Simulation summary

HSE06+D3 run on aluminum monoselenide (AlSe) (P6₃/mmc) finished: mean atomic volume = 23.9 Å^3/atom
r2SCAN+U run on lithium vanadium oxyfluoride (Li₂VO₂F) (P3̄m1) finished: mean atomic volume = 8.7 Å^3/atom
r²SCAN run on aluminium phosphide (AlP) (Pbam) finished: mean atomic volume = 20.9 Å^3/atom
r²SCAN run on TlCuTiS₃ (Cmcm) finished: mean atomic volume = 20.1 Å^3/atom
r2SCAN+rVV10 run on WBSe₃ (P3̄m1) finished: mean atomic volume = 18.9 Å^3/atom
r2SCAN+rVV10 run on Al₂WSiON₄ (P3m1) finished: mean atomic volume = 10.4 Å^3/atom
r²SCAN run on ZrAg₂ (P6/mmm) finished: mean atomic volume = 18.6 Å^3/atom
r²SCAN run on SrCoRhO₄ (Pnma) finished: mean atomic volume = 10.8 Å^3/atom
HSE run on MnGeO₄ (Cmmm) finished: mean atomic volume = 9.2 Å^3/atom
r2SCAN+rVV10 run on Rb₂TeS₂ (Cmc2₁) finished: mean atomic volume = 31.7 Å^3/atom
r2SCAN+U run on Na₂PbNiO₄ (C2/c) finished: mean atomic volume = 11.9 Å^3/atom
r2SCAN+rVV10 run on Zr₆ReTe₂ (P6̄2m) finished: mean atomic volume = 21.7 Å^3/atom
r²SCAN run on Mn5Fe2H13 (R3) finished: mean atomic volume = 7.5 Å^3/atom
GGA-PBEsol run on TiV₂B₆ (Cmmm) finished: mean atomic volume = 7.9 Å^3/atom
r²SCAN run on rhenium(III) bromide (ReBr₃) (R3̄m) finished: mean atomic volume = 32.3 Å^3/atom
r2SCAN+rVV10 run on LiIn₃GaP₃TeS (Imm2) finished: mean atomic volume = 24.9 Å^3/atom